formula & symmetry & theory & maximum atomic magnetic moment μ$_{max}$ [Bohr magnetons] & absolute value of the spin polarization at E$_{F}$ [%] \\
\hline
CeIrSi3 & I4mm & DFT (r2SCAN) & 0.84 & 20 \\